Computed values

Calculations on an α-In2Se3-type monolayer of In2SSe2 (S-In-Se-In-Se from the bottom) (the polar form is the one with its fourfold metal below, uniform polarization reversal at fixed lattice, at the transition state) with r²SCAN+rVV10 (remark: not checked against measurements) yield a shortest In-S distance (In with 6 neighbors) of 2.54 Å, a longest In-S distance (In with 6 neighbors) of 2.59 Å, a shortest In-Se distance (In with 6 neighbors) of 2.82 Å, a longest In-Se distance (In with 6 neighbors) of 3.05 Å, a shortest In-Se distance (In with 4 neighbors) of 2.52 Å and a longest In-Se distance (In with 4 neighbors) of 2.64 Å.